DFT results

According to HSE, LaCuO3(100) (space group Pbcm) (d_slab = 8.0 Å) has an EA of 3.69 eV.
At the SCAN+rVV10 level, SrMgSn(100) (space group Pnma) (d_slab = 8.1 Å) shows an EA of 4.09 eV.
At the r2SCAN+rVV10 level, the (001) surface of InGa2AlO6 (space group C2/c) (10.4 Å film) shows an EA of 4.80 eV.
At the HSE12s level, the (101) surface of RbAuS2 (space group P4/mbm) (14.5 Å film) shows an EA of 2.95 eV.